First-principles data

At the DFT (r2SCAN) level, Zr5Ge4 (P41212) shows a G of 78 GPa and a modulus of elasticity of 195 GPa.
According to DFT (r2SCAN), CsMn8GaGeSe4 (P4/mmm) has a G of 15 GPa and a modulus of elasticity of 37 GPa.
According to r²SCAN+rVV10, Sb2F7 (P21/m) has a G of 13 GPa and a modulus of elasticity of 33 GPa.
According to DFT (r2SCAN), Fe8P (P63/mmc) has a G of 53 GPa and a modulus of elasticity of 144 GPa.
According to DFT (r2SCAN), Pd3Si (P42/n) has a G of 39 GPa and a modulus of elasticity of 109 GPa.
At the r²SCAN+U level, FeCrO3 (Pnma) shows a G of 62 GPa and a modulus of elasticity of 166 GPa.
According to DFT (r2SCAN), Dy2MgS4 (Cmc21) has a G of 38 GPa and a modulus of elasticity of 99 GPa.
According to DFT (r2SCAN), Ti5MoC6 (C2/m) has a G of 207 GPa and a modulus of elasticity of 498 GPa.
According to DFT (r2SCAN), Pt3Cr3Te4 (Cmmm) has a G of 25 GPa and a modulus of elasticity of 65 GPa.
At the r²SCAN+rVV10 level, Na4Cd2Bi2O (I4/mmm) shows a G of 21 GPa and a modulus of elasticity of 51 GPa.
According to DFT (r2SCAN), Rb2K2TiSiF12 (R-3m) has a G of 8 GPa and a modulus of elasticity of 22 GPa.
At the DFT (r2SCAN) level, Pd3Se (Cmcm) shows a G of 30 GPa and a modulus of elasticity of 81 GPa.
According to DFT (r2SCAN), Y2BeO4 (Pnma) has a G of 64 GPa and a modulus of elasticity of 163 GPa.
According to DFT (r2SCAN), NiPtSi2 (P21/m) has a G of 86 GPa and a modulus of elasticity of 224 GPa.
According to DFT (r2SCAN), HgSc2S4 (Fd-3m) has a G of 26 GPa and a modulus of elasticity of 69 GPa.
At the DFT (r2SCAN) level, ScNi3B (Pm-3m) shows a G of 38 GPa and a modulus of elasticity of 108 GPa.
At the DFT (r2SCAN) level, BaMnNi2AlAs2 (I4/mmm) shows a G of 37 GPa and a modulus of elasticity of 96 GPa.
According to r²SCAN+rVV10, SiB2CS2 (R3m) has a G of 58 GPa and a modulus of elasticity of 138 GPa.
At the DFT (PBEsol) level, Cr7Ge (P-4m2) shows a G of 119.9 GPa and a modulus of elasticity of 305 GPa.
At the DFT (r2SCAN) level, Fe3AlC (R-3m) shows a G of 84 GPa and a modulus of elasticity of 214 GPa.
According to DFT (r2SCAN), Mn5Ir3Pd4 (P4/mmm) has a G of 83 GPa and a modulus of elasticity of 216 GPa.
According to DFT (PBEsol), MgNi6Ga (P4/mmm) has a G of 81 GPa and a modulus of elasticity of 210 GPa.
At the DFT (r2SCAN) level, CaCo2N2 (P-3m1) shows a G of 81 GPa and a modulus of elasticity of 202 GPa.
According to DFT (r2SCAN), Ta2TcC2 (P4/nmm) has a G of 192.6 GPa and a modulus of elasticity of 482 GPa.
According to DFT (r2SCAN), theta-TaN (P-6m2) has a G of 258 GPa and a modulus of elasticity of 625 GPa. Measurements on TaN (ε, P-62m) find a Young's modulus of 575.65 GPa (293 K).
According to DFT (r2SCAN), NiTa2NbN4 (Pnnm) has a G of 150 GPa and a modulus of elasticity of 388 GPa.
At the DFT (r2SCAN) level, sodium hexafluoroantimonate(V) (P21/c) shows a G of 9 GPa and a modulus of elasticity of 19 GPa.
According to DFT (r2SCAN), NiTi6N7 (R-3) has a G of 190 GPa and a modulus of elasticity of 465 GPa.
According to DFT (r2SCAN), Ni2BeSi (P21) has a G of 109 GPa and a modulus of elasticity of 279 GPa.
At the DFT (r2SCAN) level, K2Gd3YCl8 (P-1) shows a G of 18 GPa and a modulus of elasticity of 45 GPa.
According to r²SCAN+rVV10, Al2V2S5 (R-3m) has a G of 26 GPa and a modulus of elasticity of 66 GPa.
At the r²SCAN+U level, La4Ti2TcO12 (R-3) shows a G of 72 GPa and a modulus of elasticity of 188 GPa.